Calculated properties

When an O atom (bonded to 2 In and 1 Zn; 3.20 Å from the defect) at an O vacancy holding two H (charge +2; as one H on metal and a hydroxyl; the missing O was bonded to 4 In; nearest metals In at 2.0 Å, In at 2.3 Å, In at 2.4 Å, In at 2.7 Å and In at 3.6 Å) in non-crystalline In–Ga–Zn oxide with [In]:[Ga]:[Zn] = 2:1:1 is calculated with HSE06 on r2SCAN geometries (remark: such values missed their lab check; a learned potential made the glass), the ¹⁷O QCC (C_Q) is 5.36 MHz. When wurtzite AlN with In on 8.33% of the cation sites (stress-free, one quasi-random Al44In4N48 cell) is calculated with DFT-LDA (remark: the same calculation in r2SCAN+rVV10 missed its lab check), the squared thickness-mode coupling factor k_t² is 7.1 %. We ran LAK on r2SCAN geometries on an H atom (of a hydroxyl; nearest O at 0.968 and 2.69 Å; its O has Zn at 1.97 Å (which has 4 O), Ga at 2.21 Å (5 O), In at 2.25 Å (6 O)) at interstitial H (charge +1; as a hydroxyl; nearest metals Zn at 2.5 Å, Ga at 2.7 Å, In at 2.8 Å, Zn at 2.9 Å and Zn at 3.0 Å) in amorphous InGaZnO4 of low density (5.53 g/cm³) (remark: such values missed their lab check, which had only other elements; a learned potential made the glass) and found that its NQCC C_Q for ²H is 0.298 MHz and its EFG asymmetry parameter η is 0.01. When the aqueous cleavage of the Si-O bond of Si(OH)2-O in the ring Si(OH)2O(Si(OH)2O)2 (a cluster model of strained SiO2) by water (microsolvated by 3 additional waters, in pure water, associative channel) is calculated with r2SCAN-D4/SMD//B3LYP-D4 (remark: this method missed its lab check; the change with temperature is unreliable), the base-10 logarithm of the per-bond Eyring rate (s⁻¹) in neat water at 80 °C is 1.0 and the base-10 logarithm of the per-bond Eyring rate (s⁻¹) in neat water at 160 °C is 1.3. We ran transition-state theory on HSE06-D3(BJ)//r2SCAN+rVV10 on the reaction Cl* + BuSH → SBu* + HCl (BuSH = butanethiol) on β-Si3N4(0001) terminated with 6.0 Cl/nm² and 6.0 NH/nm² (in-plane cell area 1.50 nm², pressure of the gas 10 Pa) (remark: not checked against measurements) and found that its Arrhenius activation energy of the gaseous product's desorption step, 250 °C is 0.16 eV and its lg(k_des/s⁻¹) for gaseous product desorption, T = 250 °C is 12.7. We ran r2SCAN meta-GGA on W-doped SnO2 (P42/mnm, 6.25% of Sn sites substituted, 1.7×10²¹ cm⁻³) (neutral dopants on a regular lattice, r2SCAN cell of the dopant-free crystal) (remark: not checked against measurements) and found that its average relative change in lattice parameter for an unconstrained cell is 0.103 %, its lattice strain parallel to c on releasing the cell constraint is 0.349 %, its strain normal to the c axis if the cell were allowed to relax is -0.020 %, its dopant-induced linear strain normalized to dopant density is 0.60 Å^3 and its computed Eg(strained) − Eg(unstrained) for the dopant-induced lattice strain alone is -0.046 eV. We ran r2SCAN+rVV10 on an O atom (bonded to 2 O) of intact adsorbed O3 on adsorbate-free CoSi2(111) cut to expose an intact Si-Co-Si sandwich layer (coverage = 0.91/nm2) (remark: at best metastable, as a reacted form is lower) and found that its bonded O–O distance is 1.49 Å and its height relative to the topmost heavy atom of the surface before adsorption is 1.9 Å. We ran r2SCAN+rVV10 on the reaction Si-Si + NH3 → Si-NH2 + H-Si of one molecule with one Si-Si bond in amorphous SiO_x network with stoichiometry x = 1.5 (represented by Si44O66) (attack at Si bearing 2 O and 2 Si, leaving Si bearing 2 O and 2 Si at 101°, 105° and 125° to the reacting bond, one 2.42 Å bond chosen for low transition-state energy) (remark: not checked against measurements; the glass is a bond-switching model; other bonds change too) and found that its initial-state energy (molecule next to the bond) referenced to the free gas and the bare glass is -0.27 eV.